{"compound": "Zr4FeIr", "space_group": "I422", "method": "r²SCAN", "occupation n_4d per Zr atom": 3.1, "occupied Zr 4d band center relative to the Fermi level [eV]": -1.84, "occupation n_3d per Fe atom": 6.9, "occupied Fe 3d band center relative to the Fermi level [eV]": -1.88, "occupation n_5d per Ir atom": 7.9, "occupied Ir 5d band center relative to the Fermi level [eV]": -3.60}